DFT results

At the Boltzmann equation in PET-MAD, on a structure that the potential relaxed and DFT didn't, with Ga's mass set to 26.2 level, MgGa$_2$SiN$_4$ (space group Pmn2$_1$) (temperature: 300, mass of: Ga, mass: 26.2) shows a mean lattice thermal conductivity at 300 K by the Boltzmann equation in a learned potential, with one element's mass changed of 96.81 W/(m K), a lattice thermal conductivity in its best direction at 300 K by the Boltzmann equation in a learned potential, with one element's mass changed of 97.25 W/(m K), a lattice thermal conductivity in its worst direction at 300 K by the Boltzmann equation in a learned potential, with one element's mass changed of 96.53 W/(m K), a ratio of the best direction's lattice thermal conductivity to the worst's at 300 K by the Boltzmann equation in a learned potential, with one element's mass changed of 1.01, a mean lattice thermal conductivity with one isotope of each element at 300 K by the Boltzmann equation in a learned potential, with one element's mass changed of 101.57 W/(m K) and a mean width of the phonons, as a share of their frequency, at 300 K by the Boltzmann equation in a learned potential, with one element's mass changed of 0.33 %.

According to Boltzmann equation in PET-OMat, on a structure that the potential relaxed and DFT didn't, with Y's mass set to 138.9, YFeTeO$_6$ (space group P$\bar{3}$1c) (temperature: 300, mass of: Y, mass: 138.9) has a mean lattice thermal conductivity at 300 K by the Boltzmann equation in a learned potential, with one element's mass changed of 7.62 W/(m K), a lattice thermal conductivity in its best direction at 300 K by the Boltzmann equation in a learned potential, with one element's mass changed of 7.81 W/(m K), a lattice thermal conductivity in its worst direction at 300 K by the Boltzmann equation in a learned potential, with one element's mass changed of 7.24 W/(m K), a ratio of the best direction's lattice thermal conductivity to the worst's at 300 K by the Boltzmann equation in a learned potential, with one element's mass changed of 1.08, a mean lattice thermal conductivity with one isotope of each element at 300 K by the Boltzmann equation in a learned potential, with one element's mass changed of 7.66 W/(m K) and a mean width of the phonons, as a share of their frequency, at 300 K by the Boltzmann equation in a learned potential, with one element's mass changed of 1.29 %.

According to Boltzmann equation in PET-OMat, on a structure that the potential relaxed and DFT didn't, with Ge's mass set to 54.9, Ca$_2$Ge$_3$O$_8$ (space group C2/m) (temperature: 300, mass of: Ge, mass: 54.9) has a mean lattice thermal conductivity at 300 K by the Boltzmann equation in a learned potential, with one element's mass changed of 5.19 W/(m K), a lattice thermal conductivity in its best direction at 300 K by the Boltzmann equation in a learned potential, with one element's mass changed of 6.63 W/(m K), a lattice thermal conductivity in its worst direction at 300 K by the Boltzmann equation in a learned potential, with one element's mass changed of 4.30 W/(m K), a ratio of the best direction's lattice thermal conductivity to the worst's at 300 K by the Boltzmann equation in a learned potential, with one element's mass changed of 1.54, a mean lattice thermal conductivity with one isotope of each element at 300 K by the Boltzmann equation in a learned potential, with one element's mass changed of 5.23 W/(m K) and a mean width of the phonons, as a share of their frequency, at 300 K by the Boltzmann equation in a learned potential, with one element's mass changed of 3.20 %.

At the Boltzmann equation in PET-MAD, on a structure that the potential relaxed and DFT didn't, with Sr's mass set to 40.1 level, strontium gallium germanate (space group P321) (temperature: 300, mass of: Sr, mass: 40.1) shows a mean lattice thermal conductivity at 300 K by the Boltzmann equation in a learned potential, with one element's mass changed of 2.85 W/(m K), a lattice thermal conductivity in its best direction at 300 K by the Boltzmann equation in a learned potential, with one element's mass changed of 3.41 W/(m K), a lattice thermal conductivity in its worst direction at 300 K by the Boltzmann equation in a learned potential, with one element's mass changed of 2.58 W/(m K), a ratio of the best direction's lattice thermal conductivity to the worst's at 300 K by the Boltzmann equation in a learned potential, with one element's mass changed of 1.32, a mean lattice thermal conductivity with one isotope of each element at 300 K by the Boltzmann equation in a learned potential, with one element's mass changed of 2.89 W/(m K) and a mean width of the phonons, as a share of their frequency, at 300 K by the Boltzmann equation in a learned potential, with one element's mass changed of 2.17 %.

According to Boltzmann equation in PET-OMat, on a structure that the potential relaxed and DFT didn't, with Ca's mass set to 140, CaCe$_4$Nb$_2$O$_{12}$ (space group C2/m) (temperature: 300, mass of: Ca, mass: 140.0) has a mean lattice thermal conductivity at 300 K by the Boltzmann equation in a learned potential, with one element's mass changed of 3.11 W/(m K), a lattice thermal conductivity in its best direction at 300 K by the Boltzmann equation in a learned potential, with one element's mass changed of 3.50 W/(m K), a lattice thermal conductivity in its worst direction at 300 K by the Boltzmann equation in a learned potential, with one element's mass changed of 2.78 W/(m K), a ratio of the best direction's lattice thermal conductivity to the worst's at 300 K by the Boltzmann equation in a learned potential, with one element's mass changed of 1.26, a mean lattice thermal conductivity with one isotope of each element at 300 K by the Boltzmann equation in a learned potential, with one element's mass changed of 3.12 W/(m K) and a mean width of the phonons, as a share of their frequency, at 300 K by the Boltzmann equation in a learned potential, with one element's mass changed of 2.76 %.

According to Boltzmann equation in PET-MAD, on a structure that the potential relaxed and DFT didn't, with Ga's mass set to 52, copper gallium oxide (space group R$\bar{3}$m) (temperature: 300, mass of: Ga, mass: 52.0) has a mean lattice thermal conductivity at 300 K by the Boltzmann equation in a learned potential, with one element's mass changed of 30.25 W/(m K), a lattice thermal conductivity in its best direction at 300 K by the Boltzmann equation in a learned potential, with one element's mass changed of 49.25 W/(m K), a lattice thermal conductivity in its worst direction at 300 K by the Boltzmann equation in a learned potential, with one element's mass changed of 20.75 W/(m K), a ratio of the best direction's lattice thermal conductivity to the worst's at 300 K by the Boltzmann equation in a learned potential, with one element's mass changed of 2.37, a mean lattice thermal conductivity with one isotope of each element at 300 K by the Boltzmann equation in a learned potential, with one element's mass changed of 30.95 W/(m K) and a mean width of the phonons, as a share of their frequency, at 300 K by the Boltzmann equation in a learned potential, with one element's mass changed of 2.08 %.

At the Boltzmann equation in PET-MAD, on a structure that the potential relaxed and DFT didn't, with Zn's mass set to 112.4 level, ordered Cd$_{0.8}$Zn$_{0.2}$Te (space group I$\bar{4}$) (temperature: 300, mass of: Zn, mass: 112.4) shows a mean lattice thermal conductivity at 300 K by the Boltzmann equation in a learned potential, with one element's mass changed of 5.06 W/(m K), a lattice thermal conductivity in its best direction at 300 K by the Boltzmann equation in a learned potential, with one element's mass changed of 5.19 W/(m K), a lattice thermal conductivity in its worst direction at 300 K by the Boltzmann equation in a learned potential, with one element's mass changed of 4.79 W/(m K), a ratio of the best direction's lattice thermal conductivity to the worst's at 300 K by the Boltzmann equation in a learned potential, with one element's mass changed of 1.08, a mean lattice thermal conductivity with one isotope of each element at 300 K by the Boltzmann equation in a learned potential, with one element's mass changed of 5.12 W/(m K) and a mean width of the phonons, as a share of their frequency, at 300 K by the Boltzmann equation in a learned potential, with one element's mass changed of 2.32 %.

According to Boltzmann equation in PET-MAD, on a structure that the potential relaxed and DFT didn't, with K's mass set to 137.3, K$_2$BaTa$_2$O$_7$ (space group I4/mmm) (temperature: 300, mass of: K, mass: 137.3) has a mean lattice thermal conductivity at 300 K by the Boltzmann equation in a learned potential, with one element's mass changed of 4.11 W/(m K), a lattice thermal conductivity in its best direction at 300 K by the Boltzmann equation in a learned potential, with one element's mass changed of 5.59 W/(m K), a lattice thermal conductivity in its worst direction at 300 K by the Boltzmann equation in a learned potential, with one element's mass changed of 1.14 W/(m K), a ratio of the best direction's lattice thermal conductivity to the worst's at 300 K by the Boltzmann equation in a learned potential, with one element's mass changed of 4.88, a mean lattice thermal conductivity with one isotope of each element at 300 K by the Boltzmann equation in a learned potential, with one element's mass changed of 4.12 W/(m K) and a mean width of the phonons, as a share of their frequency, at 300 K by the Boltzmann equation in a learned potential, with one element's mass changed of 2.43 %.